DFT results

splitting of Zn(C2H5)F* into co-products ZnF* and C2H5* on the (0001) face of ruthenium / harmonic transition-state theory on r2SCAN+rVV10//rev-vdW-DF2 (remark: the same calculation in rev-vdW-DF2 missed its lab check on barriers; the saddle is mainly another motion than the bond's breaking) / log10 of the forward rate constant in s⁻¹ (200 °C) 11.1 / log10 of the forward rate constant in s⁻¹ (300 °C) 11.3 / log10 of the forward rate constant in s⁻¹ (400 °C) 11.5 / log10 of the backward rate constant in s⁻¹ (300 °C, per site at unit coverages) 6.2 / log10 of the reaction probability per collision from the gas (300 °C) 0.0
the reaction Al(CH3)Br2* → AlBr2* + CH3* on Mo(111) / harmonic transition-state theory on rev-vdW-DF2 (remark: this method missed its lab check on barriers) / log10 of the forward rate constant in s⁻¹ (200 °C) 7.0 / log10 of the forward rate constant in s⁻¹ (300 °C) 8.0 / log10 of the forward rate constant in s⁻¹ (400 °C) 8.6 / log10 of the backward rate constant in s⁻¹ (300 °C, per site at unit coverages) 8.3 / log10 of the reaction probability per collision from the gas (300 °C) 0.0
surface reaction BH2F_ads → BHF_ads + H_ads on single-crystal Rh(211) / harmonic transition-state theory on rev-vdW-DF2 (remark: this method missed its lab check on barriers; further bonds break past the saddle) / log10 of the forward rate constant in s⁻¹ (200 °C) 8.6 / log10 of the forward rate constant in s⁻¹ (300 °C) 9.6 / log10 of the forward rate constant in s⁻¹ (400 °C) 10.3 / log10 of the reaction probability per collision from the gas (300 °C) 0.0